* low-density amorphous InGaZnO4 (5.53 g/cm³), O atom (bonded to 1 In, 1 Ga and 1 Zn at 1.79 to 2.08 Å), quenched sample no. 6, free of defects: HSE06 on r2SCAN geometries (remark: such values missed their lab check; a learned potential made the glass) electric quadrupole coupling constant C_Q of the O-17 nucleus 5.48 MHz
* clean (111) surface of copper, MoCl5 adsorbed on a full inhibitor layer of butylphosphonic acid (bound by BuPO3H2 → PC4H10O3* + ½ H2; 5.4 per nm²), less one molecule per cell,, slab cell with a surface area of 1.48 nm²: optB88-vdW//r2SCAN+rVV10 (remark: not checked against measurements; the adsorbed precursor is ionized, so this holds only at about one per cell; the reference layer relaxed to a lower form) molecular adsorption energy (negative if bound) -1.21 eV